Formula & Symmetry & Theory & Result \\
\hline
Nb$_{3}$YO$_{6}$ & P6$_{3}$/mcm & Boltzmann equation in the hybrid HSE06 & ratio of coherences' conductivity κ$_{C}$ to total lattice thermal conductivity at 300 K (Boltzmann equation, HSE06) 1.03 %; ratio of maximum to minimum directional lattice thermal conductivity at 300 K from the Boltzmann transport equation with HSE06 3.11; phonon thermal conductivity κ$_{ph}$ in the direction where it is lowest, from the Boltzmann equation with HSE06 at 300 K 12.09 W m-1 K-1; HSE06 mean relative line width of the phonon modes at 300 K from the Peierls-Boltzmann equation 0.41 %; orientation-averaged phonon thermal conductivity at 300 K calculated with the HSE06 hybrid functional 29.1 W m-1 K-1 \\
SnAlF$_{5}$ & P2$_{1}$/c & HSE06, on the structure from r²SCAN & HSE06 electronic dielectric constant 2.44 \\
cubic ScH$_{3}$ & - & DFT (r2SCAN) & spin polarization of the current (negative for minority spin) 0.00 %; ħω_p (minimum over directions) 2.65 eV; free-carrier plasma frequency along the direction where it is highest 2.65 eV; ρ × λ 27.1 10⁻¹⁶ Ω m²; ρ$_{0λ}$ along the optimal transport axis 27.1 10⁻¹⁶ Ω m²; ρλ figure of merit along the least favorable axis 27.1 10⁻¹⁶ Ω m² \\
Hg$_{5}$S$_{4}$O$_{14}$ & P$\bar{1}$ & rev-vdW-DF2 & calculated density 5.75 g cm⁻³; decomposition energy (negative if stable) 23 meV per atom \\
NbTiO$_{4}$ & C2/m & r²SCAN+U & net magnetization 0.00 Bohr magnetons per atom \\
BaSr2O2(O2) & I4/mmm & hybrid DFT (HSE06) & average volume per atom 17.2 Å³/atom \\
Ir$_{2}$BiSbS$_{2}$ & P2$_{1}$ & Meep, on r²SCAN with the gap of HSE06 & WGP ER (λ = 365 nm) 50.2 dB; transmittance of the wire-grid polariser at a wavelength of 365 nm 59 % \\
Re$_{2}$MoTi & R3m & DFT (r2SCAN) & mean interband contribution to Im ε between 800 and 2500 nm 75.6; volume-normalized absorption cross-section of a small spherical particle in water, averaged over λ = 700–1350 nm 3.0 μm² per μm³; volume-normalized absorption cross-section of a small spherical particle in water, averaged over λ = 400–700 nm 9.4 μm² per μm³ \\
Be$_{5}$Si$_{2}$N$_{6}$ & P2$_{1}$2$_{1}$2 & hybrid DFT (HSE06) & net magnetization 0.00 Bohr magnetons per atom \\
Ga19P7Se13 & Cm & DFT (r2SCAN) & optical dielectric constant calculated with r2SCAN 7.94 \\
Ir$_{3}$Sr$_{2}$O$_{8}$(100) slab & C2/m & DFT (r2SCAN) & VBM depth below vacuum 2.02 eV \\
BaBiO3 & Pm-3m & DFT (r2SCAN) & formation energy per atom -1.97 eV per atom \\